First-principles data

We ran r2SCAN on Ag2CdSnSTe3 (Cm, No. 8) (ordered Cm structure with 67% unlike-atom pairs) and found that its volume per atom is 31.3 Å3/atom. When Hg2Zn4SSe5 (Cm) is calculated with PBEsol, the volume per atom is 23.9 Å3/atom. We ran PBEsol on HfTa3Zr4 (Cmmm, No. 65) and found that its volume per atom is 20.2 Å3/atom. We ran HSE06 on Mg8Pt4Pd2ZnCu (P2/m, No. 10) and found that its volume per atom is 15.8 Å3/atom.